Crystal  Space group  Method  Cell volume per atom [A^3/atom]
Lu₆WO₁₂  R3̄  r²SCAN  12.8